At the DFT-HSE06 level, the (Vac_O + Ca_Y) complex in cubic Y2O3 (charge 0, spin 1/2, on the Y site with 6 O at a mean 2.28 Å, about C1 symmetry, nucleus: Y with 5 O at 2.20 to 2.31 Å, 4.24 Å from the atom with the most spin) (remark: the isotropic part lacks core polarization) shows an A_iso(⁸⁹Y) of -70.2 MHz and an axial component b of the ⁸⁹Y hyperfine tensor (where A∥ = a + 2b) of -4.72 MHz.